| Crystal | Space group | System | Theory | net spin magnetization summed over all Ge sites [electrons] | net spin magnetization summed over all Mn sites [electrons] | net spin magnetization summed over all Si sites [electrons] |
|---|---|---|---|---|---|---|
| zinc-blende SiGe | F-43m | interstitial Mn, an ordered alloy, charge +2, spin 5/2, about Td symmetry | PBEsol on HSE06 geometries | 0.80 | 3.44 | 0.77 |